HSE12s gives VAl2 [No. 65] a Debye characteristic temperature from elastic data of 608.4 K.
PBEsol gives CuPN2 [I-42d] a Debye characteristic temperature from elastic data of 692.9 K.
BEEF-vdW gives AgTaCl6 [No. 148] a Debye characteristic temperature from elastic data of 138.8 K.
PBEsol predicts that MgAl2SnAs4 [No. 121] has a Debye characteristic temperature from elastic data of 300.2 K.
HSE06 gives YRhH6 [No. 166] a Debye characteristic temperature from elastic data of 513.3 K.
PBEsol gives GaB3P3Sb [No. 8] a Debye characteristic temperature from elastic data of 624.6 K.
PBEsol predicts that LaHfBiO6 [No. 149] has a Debye characteristic temperature from elastic data of 339.1 K.
PET-MAD-S 1.6 (machine-learned potential) predicts that Al3AsSb2 [Imm2] has a Debye characteristic temperature from elastic data of 307.1 K.